Simulation summary

Ag3SnSe3 in R-3 by optB86b-vdW => density of states within about 0.4 eV of the Fermi level 0.332 states/eV per atom
CoCuSn6 in R-3, (10-10) surface, 7.0 Å film by BEEF-vdW (remark: doubtful: it includes the strain energy of another functional's geometry) => surface energy 0.3 J/m²